compound	case	functional	remark	net spin within the atom's Voronoi cell [electrons]
m-hafnium(IV) oxide	Li–Ba complex (Li_i–Ba_Hf), charge 0, spin 1/2, about C1 symmetry, nucleus: Hf with 7 O at 2.00 to 2.35 Å, 2.13 Å from the atom with the most spin	r2SCAN on HSE06 geometries	this charge is never the stable one	-0.003